gas-phase protolysis Pt(acac)2 + CH3OH → Pt(CH3O)(acac) + Hacac, Hacac: acetylacetone (enol), acac: acetylacetonate | collision-limit rate theory on r2SCAN-D4//ωB97X-D3(BJ) (remark: the same calculation in ωB97M-V missed its lab check on rates; no saddle was found, and the real rate may be far lower) | log10 of an upper bound on the high-pressure-limit rate coefficient in cm³ molecule⁻¹ s⁻¹ at 100 °C: -34.0 | log10 of an upper bound on the high-pressure-limit rate coefficient in cm³ molecule⁻¹ s⁻¹ at 200 °C: -28.2 | log10 of an upper bound on the high-pressure-limit rate coefficient in cm³ molecule⁻¹ s⁻¹ at 300 °C: -24.3 | log10 of an upper bound on the high-pressure-limit rate coefficient in cm³ molecule⁻¹ s⁻¹ at 400 °C: -21.7
the gas-phase reaction Hf(CH3O)(MeCp)2(CH3) + Si(NH2)4 → Hf(MeCp)2(CH3)(NH2) + Si(NH2)3(OCH3), second reactant: a molecular model of an amino group; surface modeled: silicon nitride | PBE0-D3(BJ)//ωB97X-D3(BJ) (remark: not checked against measurements) | ΔH_TS (298 K, singlet, step 2 of 2, vs. separated reactants): 40.1 kJ mol⁻¹
gaseous Ru(C2H4)(CO)⁺, cation of: carbonyl(ethylene)ruthenium | ωB97M-V//ωB97X-D3(BJ) | ground-state multiplicity: 2
InGaZnO4 (amorphous, low density, 5.24 g/cm³), O atom (bonded to 1 In, 1 Ga and 1 Zn; 3.14 Å from the defect) at interstitial H (charge +1; as a hydroxyl; nearest metals Ga at 2.4 Å, In at 2.6 Å, Zn at 3.2 Å, Zn at 3.4 Å and Ga at 3.8 Å) | r²SCAN (remark: not checked against measurements; a learned potential made the glass; the structure isn't a minimum in HSE06; without the cell's charged background, about 0.2 eV higher per unit of positive charge; with the core hole its sign may differ) | O 1s binding energy shift without final-state effects, relative to the O average in the defect-free film: -0.20 eV | initial-state contribution to the O 1s binding energy shift, referenced to the same atom with no defect present: 0.00 eV
3C-SiC in F-43m, Pb on Si's site, neutral, 1e20 defects/cm³ | r2SCAN + T-matrix and Boltzmann transport (remark: this method missed its lab check) | average phonon-defect scattering rate at 2 THz: 6.3 ns⁻¹ | average phonon-defect scattering rate at 3 THz: 290 ns⁻¹ | average phonon-defect scattering rate at 4 THz: 370 ns⁻¹ | average phonon-defect scattering rate at 6 THz: 65 ns⁻¹ | average phonon-defect scattering rate at 8 THz: 61 ns⁻¹ | average phonon-defect scattering rate at 12 THz: 68 ns⁻¹
bare W(110) surface, reaction Si(nBu)(OH)3 → C4H11O3Si* + H* (by C-H scission; Si(nBu)(OH)3 = butyltrihydroxysilane), surface cell area 1.13 nm², p = 10 Pa | transition-state theory on r2SCAN+rVV10 (remark: this method missed its lab check on sticking probabilities; crowded by its periodic images; the adsorbed molecule has a nearly broken bond; with estimated vibrations) | lg(A/s⁻¹) for the forward reaction of the adsorbed reactant, T = 250 °C: 13.4 | log10 of the first-order rate constant for reaction of the adsorbed species, in s⁻¹, at 250 °C: 6.1
rutile (100) TiO2/SnO2 SL, layers 3 and 3 cation planes thick, unstressed P2 cell, in the ideal rutile frame | r2SCAN+rVV10 (remark: not checked against measurements) | cell length a: 4.678 Å | b: 4.663 Å | lattice parameter c: 3.089 Å | V/Z: 33.69 Å3 | maximum lattice angle deviation from 90°: 0.1 degrees
(2×1) Ge(100) with one hydrogen atom chemisorbed on each atom of the surface dimers, etch step (*Ge)2(*GeH)GeH + H2(g) → (*Ge)2GeH2 + *GeH2 (H2 breaking the Ge-Ge dimer bond), A_cell = 1.28 nm² | rev-vdW-DF2//r2SCAN+rVV10 (remark: r2SCAN+rVV10 missed its lab check on barriers) | E_act (adsorbed reactants → TS): 1.83 eV | saddle-point energy relative to the separated-reactant asymptote: 1.81 eV | E_a (reverse): 1.72 eV
oxygen vacancy near the a-Al2O3/β-Ga2O3(-201) interface, at a depth of 1.0 Å in amorphous Al2O3 from interface 2, 3-fold coordinated by Al | HISS (remark: one site in one model; a metastable level in HSE06; the same calculation in HSE06 missed its lab check) | defect transition energy (+1/0) measured upward from the top of the β-Ga2O3 valence band: 4.77 eV
gas-phase dissociative ionization e⁻ + BMe(OMe)2 → BMe(OMe)⁺ + OCH3 + 2 e⁻ | CCSD(T)//ωB97X-D3(BJ) (remark: not checked against measurements) | thermochemical reaction threshold ΔE(0 K): 11.52 eV
Be,O-codoped wurtzite Al0.67Sc0.33N with 2.08% of the cation sites occupied by Be and 2.08% of the anion sites by O, cell relaxed to zero stress, single Al31Sc16BeN47O SQS, all units switched together via the layered hexagonal phase | r²SCAN (remark: not checked against measurements) | polarization reversal barrier: 96.4 meV per formula unit | end-point energy difference of the switching path (final minus initial) at fixed dopant arrangement: 1.1 meV per formula unit | c-axis spontaneous polarization, half the polarization change on switching: 110.7 μC/cm2
single Ru adatom on Ru(0001) with 1/4 ML of adsorbed O | r2SCAN+rVV10 (remark: this method missed its lab check on metal adatoms; the slab's magnetism may be an artefact; the added element's arrangement is assumed; one such structure, met by chance) | adsorption energy referenced to the free atom, for the incorporated or reconstructed state: -4.480 eV